Simulation summary

Q: What does PBEsol give for L11 PtCu (R-3m) (at 15 GPa)?
A: The ρλ along the c-axis is 14.02 10⁻¹⁶ Ω m².